Simulation summary

When half-Heusler MgPdSb [F-43m] (r2SCAN-relaxed structure) is calculated with r2SCAN + Boltzmann transport with a constant mean free path (remark: not checked against measurements), the [ρ(B) − ρ(0)]/ρ(0) (orbital, B ⊥ J, mean of three axes, Bλ = 100 T nm) is 0.72 %, the [ρ(B) − ρ(0)]/ρ(0) (orbital, B ⊥ J, mean of three axes, Bλ = 1000 T nm) is 20 %, the orbital LMR at B × MFP = 100 T nm (mean of three axes) is 0.83 % and the orbital LMR at B × MFP = 1000 T nm (mean of three axes) is 19 %.
We ran LDA on rutile TiO2 ((100) film at +2% biaxial strain, space group Pnn2, the ideal rutile cell's axes) (remark: the same calculation in PBEsol on the r2SCAN+rVV10 structure missed its lab check) and found that its electronic contribution to the permittivity along a is 7.39, its optical dielectric constant along the b axis is 7.74 and its high-frequency relative permittivity parallel to the c axis is 8.89.
We ran r2SCAN+rVV10 on rescaled PBEsol geometries on brittle cleavage along a (0001) sheet of V solutes occupying Co lattice sites in Co [P63/mmc] (4.78 V atoms/nm² (1 per 4 primitive surface cells), charge-neutral supercell, cleaved between atomic layers 1.98 Å apart) (remark: the same calculation in PBEsol missed its lab check) and found that its change in relaxed work of separation per V atom (bulk-to-surface segregation energy, negative if embrittling) is 0.02 eV and its relaxed (W_sep − W_sep,pure)/W_sep,pure is 0.2 %.
We ran ωB97X-D3(BJ) on the pre-reaction complex of the gas-phase ligand exchange WCl6 + AlH3 → WHCl5 + AlH2Cl (2S+1 = 1) and found that its Al–Cl distance (bond formed in the reaction) is 2.48 Å and its Al-Cl MBO (bond formed on reaction) is 0.36.
We ran transition-state theory on HSE06-D3(BJ)//r2SCAN+rVV10 on the reaction Ru(EtCp)(NC4H4) → RuC11H13N(H)* (in which the surface's O-H bond parts, with what it took from the surface in brackets; Ru(EtCp)(NC4H4) = (ethylcyclopentadienyl)(pyrrolyl)ruthenium) on native oxide of molybdenum, modeled as amorphous MoO3 with 4.1 OH per nm² (1.46 nm² periodic slab, gas held at 10 Pa) (remark: r2SCAN+rVV10 missed its lab check on sticking probabilities; a higher saddle may lie on the way; its electronic state is in doubt; no saddle was found; one patch of a glass that a learned potential made) and found that its log10 of the site-normalised forward rate (s⁻¹) at 250 °C, reverse step neglected is 4.2.
When the initial uptake of MoF6 after the inhibitor butanethiol (100 Pa; a layer with a one-molecule gap in each cell wherever it stays) on bare TiN(100) compared with a-Si3N4 terminated by 4.3 NH2 and 4.3 NH groups per nm² (precursor supplied at 10 Pa) is calculated with transition-state theory on rev-vdW-DF2//r2SCAN+rVV10 (no better than guessing on published processes) (remark: this method missed its lab check on sticking probabilities; first steps on ideal surfaces, not a film's selectivity; one patch of a glass that a learned potential made; the limits are for a further step that takes 1 s or no time; the slab has a lower form; this approach missed its lab check on selectivity; uptake on TiN(100) is rough), the lower limit of log10 of the uptake rate on TiN(100) over that on Si3N4 at 550 °C is 0.5 and the upper limit of log10 of the uptake rate on TiN(100) over that on Si3N4 at 550 °C is 3.1.
When the bcc Mo(110) / B20 RhSi(001) junction (listed from the bottom up, matched at 6:2 surface cells, strained by up to 2.5%, each crystal's close-packed rows turned from the last one's by 13°) is calculated with r2SCAN (remark: an idealized interface), the Mo–RhSi interlayer spacing (Mo bottom, RhSi top) is 2.45 Å, the shortest cross-interface Mo-Si distance, bottom Mo to top RhSi is 2.55 Å and the shortest cross-interface Mo-Rh distance, bottom Mo to top RhSi is 2.62 Å.
When the aqueous cleavage of the Ta-O bond of TaO(OH)2-OTaO(OH)2 (a cluster model of Ta2O5) by two HF (3 further explicit waters, etchant at 1 mol/L, its parts already together, a path on which the metal first binds the new group) is calculated with LC-ωPBE-D3(BJ)/SMD//B3LYP-D4 (remark: this method missed its lab check; includes the metal's uptake of water; the metal may hold too few waters; forms with a further bridge, which can be much lower, were left out), the fourth transition-state free energy with respect to infinitely separated reactants (2 hydrogen transfers, 25 °C) is -101.2 kJ/mol, the Gibbs energy of the fourth intermediate relative to the separated reactants (with the bond whole and a new group other than water on the metal, 25 °C) is -152.2 kJ/mol, the free energy of TS5 (2 H transfers) relative to isolated reactants at 25 °C is -103.7 kJ/mol, the Gibbs energy of the fifth intermediate relative to the separated reactants (with the bond whole and a new group other than water on the metal, 25 °C) is -108.6 kJ/mol and the Gibbs free energy of the product complex relative to the separated reactants at 25 °C is -144.3 kJ/mol.
When the reaction NH* → H* + N* on Mo(321) is calculated with harmonic transition-state theory on RPBE//rev-vdW-DF2, the log10(kf/s⁻¹) at 200 °C is 3.6, the log10(kf/s⁻¹) at 300 °C is 5.2, the log10(kf/s⁻¹) at 400 °C is 6.4 and the common logarithm of the rate constant of the back reaction in s⁻¹ per site, at 300 °C and unit coverages is 1.8.
When 4-atom Ta cluster on the Al(111) surface (most stable three-dimensional or standing geometry) is calculated with r2SCAN+rVV10, the shortest Ta-Ta internuclear distance in the cluster is 2.60 Å, the closest contact with a surface Al atom is 2.68 Å, the cluster net spin magnetic moment from Hirshfeld analysis is 0.7 μ_B and the E_adh (vs. isolated cluster at its as-adsorbed geometry, positive if bound) is 8.17 eV.
We ran r2SCAN on Pd [Fm-3m] ((111)[1-10] shear loading, all other σij = 0) (remark: a lower, probably false magnetic state was set aside) and found that its true (Cauchy) shear stress when sheared by 1.4% is 0.39 GPa, its true (Cauchy) shear stress when sheared by 3.5% is 0.89 GPa, its true (Cauchy) shear stress when sheared by 7% is 1.28 GPa, its true (Cauchy) shear stress when sheared by 7.9% is 1.32 GPa, its true (Cauchy) shear stress when sheared by 8.8% is 1.37 GPa and its true (Cauchy) shear stress when sheared by 10.5% is 1.50 GPa.
When an oxygen divacancy in C-type Sc2O3 (lowest-energy structure taken separately for each charge) is calculated with HSE06 (remark: the supercell may bias an open shell's anisotropy; not checked against measurements), the min. slope of formation energy vs. (001) biaxial tensile strain across orientational variants of the defect, q = -1, EF = VBM is -34 meV/%, the maximum dE_f/dε over defect orientations for biaxial tensile strain in the (001) plane, q = -1, EF at the VBM is 1 meV/%, the strain derivative of the defect formation energy for uniaxial stress along [110] (tensile strain positive), charge state -1, EF at the VBM, minimum over defect orientations is -36 meV/% and the max. dE_f/dε over orientations (uniaxial stress ∥ [110], tensile ε > 0, q = -1, EF = E_VBM) is 16 meV/%.